sapphire (Al2O3), Be-on-Al substitution; the study of a defect (r2SCAN, against HSE06's band edges, with one trapped carrier's self-interaction removed); defect's formation energy in mid-gap, under the growth that favours it: 0.34 eV
Zr2Si(321) slab in I4/mcm, No. 140; r2SCAN; surface energy: 2.23 J/m2
TaNb2Be9(01-12) slab in R-3m, No. 166; r2SCAN; work function: 4.10 eV
ilmenite-type ZnTiO3; HSE06; calculated band gap: 4.77 eV; vs lab value: band gap = 3.06 eV
Tm3Co2Si7 in Cmmm, No. 65; r2SCAN (remark: 4f moments left out); net magnetic moment: 0.00 μB/atom
La9Ni5O19 in Fmm2, No. 42; r2SCAN+U; shear modulus: 60 GPa; Young's modulus: 157 GPa
Ca4Al6O12Te in I-43m; r2SCAN; bulk modulus: 93 GPa
AlGeTe in R-3m, No. 166; r2SCAN+rVV10; formation energy: -0.33 eV/atom
Hf2Ti3Ge4(102) slab in P2_1/c, No. 14; r2SCAN (remark: on (102), O next to Hf and Ti, H to Ge); energy of H2O's fragments side by side in r2SCAN: -2.47 eV
Pr2HgSi2(201) slab in P4/mbm, No. 127; r2SCAN; surface energy: 0.95 J/m2
MgPt5Si in P4/mmm, No. 123, neutral Pt vacancy; r2SCAN with the RPA's correction; energy of a vacancy of Pt with the RPA's correction: 1.45 eV
CaHf3N4(01-18) slab in R-3m, No. 166; r2SCAN (remark: on (01−18), O next to Hf, H to Hf and N); barrier to splitting adsorbed H2O in r2SCAN: 0.13 eV; transition-state energy for splitting H2O in r2SCAN: -0.619 eV
Ta4NiB(100) slab in P4/nbm, No. 125, no spin; r2SCAN; surface energy: 3.18 J/m2
Ti2SnO6 in P42/mnm; derived from a search for surface states (r2SCAN); share of the crystal's semilocal gap that the face keeps: 97 %
BaBAsO5 in P3_121, No. 152; r2SCAN; calculated band gap: 4.50 eV
Y5ScN6 in C2/m, No. 12; HSE06; formation energy: -1.82 eV/atom